When Si–C acid hydrolysis by H₃O⁺(aq) in SiC or SiCO modeled as a SiF₃-CH(SiH₃)₂ cluster (microsolvated by 3 extra waters, 1 mol/L etchant, associative route) is calculated with ωB97M-V/C-PCM//B3LYP-D4 (remark: this method missed its lab check; the change with temperature is unreliable; probably too high, as the hydronium must stay beside the bond), the per-bond log10 TST rate (rate in s⁻¹) for 1 M etchant at T = 80 °C is -18.2 and the per-bond log10 TST rate (rate in s⁻¹) for 1 M etchant at T = 160 °C is -14.6. We ran r2SCAN-D4/SMD//B3LYP-D4 on the aqueous cleavage of the Si-Ge bond of SiH2(GeH3)-GeH3 (a cluster model of SiGe) by H3PO4 (3 further explicit waters, etchant at 1 mol/L, direct path with no adduct) (remark: this method missed its lab check; the change with temperature is unreliable; ωB97M-V's barriers for Ge and SiGe are far above those from measured etch rates) and found that its per-bond log10 TST rate (rate in s⁻¹) for 1 M etchant at T = 80 °C is -5.8 and its per-bond log10 TST rate (rate in s⁻¹) for 1 M etchant at T = 160 °C is -4.2. When HF attack on Si(OH)₃-Cl with Si–Cl cleavage in water (1 M etchant, +3 explicit H2O, direct reaction, no adduct formed) is calculated with PBE0-D3(BJ)/SMD//B3LYP-D4 (remark: this method missed its lab check; the change with temperature is unreliable), the per-bond log10 TST rate (rate in s⁻¹) for 1 M etchant at T = 80 °C is 4.2. We ran r2SCAN-D4/SMD//B3LYP-D4 on aqueous-phase scission of the germanium–silicon bond in Ge(SiH₃)₂F-SiH₃ (a molecular model for SiGe) by the F⁻ ion (1 M etchant, +3 explicit H2O, direct reaction, no adduct formed) (remark: this method missed its lab check; the change with temperature is unreliable; ωB97M-V's barriers for Ge and SiGe are far above those from measured etch rates) and found that its per-bond log10 TST rate (rate in s⁻¹) for 1 M etchant at T = 80 °C is -8.8. When aqueous-phase rupture of the Si–O linkage by HF in gallium silicate modeled as the cluster Si(OH)₃-OGa(OH)₂(H₂O) (microsolvated by 3 extra waters, 1 mol/L etchant, associative route) is calculated with ωB97M-V/C-PCM//B3LYP-D4 (remark: this method missed its lab check; the change with temperature is unreliable; the metal has fewer neighbors than in many solids, so may react far more easily than its film; the metal may hold too few waters; forms with a further bridge, which can be much lower, were left out), the per-bond log10 TST rate (rate in s⁻¹) for 1 M etchant at T = 80 °C is 4.4. We ran LC-ωPBE-D3(BJ)/SMD//B3LYP-D4 on Si–Ge bond cleavage in Si(GeH₃)₃-GeH₃ (a cluster model of SiGe) by HF in aqueous solution (microsolvated by 3 extra waters, 1 mol/L etchant, associative route) (remark: this method missed its lab check; the change with temperature is unreliable; rough, as its top isn't a saddle; ωB97M-V's barriers for Ge and SiGe are far above those from measured etch rates) and found that its per-bond log10 TST rate (rate in s⁻¹) for 1 M etchant at T = 80 °C is -9.9. We ran r2SCAN-D4/SMD//B3LYP-D4 on the aqueous cleavage of the Si-O bond of Si(OH)3-OH by H2O2 (keeping its O-O bond) (microsolvated by 3 extra waters, 1 mol/L etchant, associative route) (remark: this method missed its lab check; the change with temperature is unreliable) and found that its per-bond log10 TST rate (rate in s⁻¹) for 1 M etchant at T = 80 °C is 2.3. When the aqueous cleavage of the Si-Si bond of SiH3-SiH3 (a cluster model of silicon) by NH3 (3 further explicit waters, etchant at 1 mol/L, direct path with no adduct) is calculated with ωB97M-V/C-PCM//B3LYP-D4 (remark: this method missed its lab check; the change with temperature is unreliable), the per-bond log10 TST rate (rate in s⁻¹) for 1 M etchant at T = 80 °C is -9.9. We ran ωB97M-V/C-PCM//B3LYP-D4 on the aqueous cleavage of the Si-H bond of Si(OH)-H on an edge of a ten-atom cage cut from silicon and capped with H, as on a (100) face (a cluster model of silicon) by HF2⁻ (microsolvated by 3 extra waters, 1 mol/L etchant, associative route) (remark: this method missed its lab check; the change with temperature is unreliable) and found that its per-bond log10 TST rate (rate in s⁻¹) for 1 M etchant at T = 80 °C is -1.5. When the aqueous cleavage of the B-N bond of B(OH)2-NHBH2 (a cluster model of boron nitride) by water (helped by H3PO4) (3 further explicit waters, etchant at 1 mol/L, associative path) is calculated with r2SCAN-D4/SMD//B3LYP-D4 (remark: this method missed its lab check; the change with temperature is unreliable), the per-bond log10 TST rate (rate in s⁻¹) for 1 M etchant at T = 80 °C is 1.5 and the per-bond log10 TST rate (rate in s⁻¹) for 1 M etchant at T = 160 °C is 1.9. When aqueous Ge-H bond hydrolysis in Ge(GeH₃)₂(OH)-H (a Ge model cluster) (pure water, 3 explicit water molecules added, direct reaction, no adduct formed) is calculated with LC-ωPBE-D3(BJ)/SMD//B3LYP-D4 (remark: this method missed its lab check; the change with temperature is unreliable; ωB97M-V's barriers for Ge and SiGe are far above those from measured etch rates), the log10 of the reaction rate per bond in 1/s from the Eyring equation for pure water at 80 °C is -12.3 and the log10 of the reaction rate per bond in 1/s from the Eyring equation for pure water at 160 °C is -9.2. We ran r2SCAN-D4/SMD//B3LYP-D4 on the F⁻-induced scission of the Y–O bond of Y(OH)₂(H₂O)-OSi(OH)₃ (a model cluster for Y silicate) in water (1 M etchant, 3 more waters treated explicitly, bond from the metal to the incoming group forms first) (remark: this method missed its lab check; the change with temperature is unreliable; rough, as its top isn't a saddle; the metal has fewer neighbors than in many solids, so may react far more easily than its film; the metal may hold too few waters; ωB97M-V's barriers on metals are below measured ones; forms with a further bridge, which can be much lower, were left out) and found that its per-bond log10 TST rate (rate in s⁻¹) for 1 M etchant at T = 80 °C is 8.2. We ran PBE0-D3(BJ)/SMD//B3LYP-D4 on the reaction of SiF₃–OSi(OSiH₃)₃ (model compound for SiO₂) with HF and the H₃O⁺ ion that cleaves the Si–O linkage in water (3 additional explicit water molecules, 1 M preassociated etchant, associative pathway) (remark: this method missed its lab check; the change with temperature is unreliable) and found that its lg(k/s⁻¹) per bond from Eyring theory at 80 °C and c(preassociated etchant) = 1 mol/L is 2.3. When Si–O bond cleavage in Si(OH)₃-OB(OH)₃⁻ (borosilicate glass cluster model) by H₃PO₄ in aqueous solution (microsolvated by 3 extra waters, 1 mol/L etchant, associative route) is calculated with PBE0-D3(BJ)/SMD//B3LYP-D4 (remark: this method missed its lab check; the change with temperature is unreliable), the per-bond log10 TST rate (rate in s⁻¹) for 1 M etchant at T = 80 °C is 3.6 and the per-bond log10 TST rate (rate in s⁻¹) for 1 M etchant at T = 160 °C is 4.1. We ran PBE0-D3(BJ)/SMD//B3LYP-D4 on the aqueous cleavage of the Si-O bond of Si(OH)2-O in the ring Si(OH)2O(SiH2O)3 (a cluster model of SiO2) by H3PO4 (3 further explicit waters, etchant at 1 mol/L, associative path) (remark: this method missed its lab check; the change with temperature is unreliable) and found that its per-bond log10 TST rate (rate in s⁻¹) for 1 M etchant at T = 80 °C is 0.3 and its per-bond log10 TST rate (rate in s⁻¹) for 1 M etchant at T = 160 °C is 0.4. When the aqueous cleavage of the Ge-Si bond of Ge(SiH3)(OH)2-SiH3 (a cluster model of SiGe) by HF with H3O⁺ (3 further explicit waters, etchant at 1 mol/L, its parts already together, associative path) is calculated with ωB97M-V/C-PCM//B3LYP-D4 (remark: this method missed its lab check; the change with temperature is unreliable; ωB97M-V's barriers for Ge and SiGe are far above those from measured etch rates), the lg(k/s⁻¹) per bond from Eyring theory at 80 °C and c(preassociated etchant) = 1 mol/L is -14.9.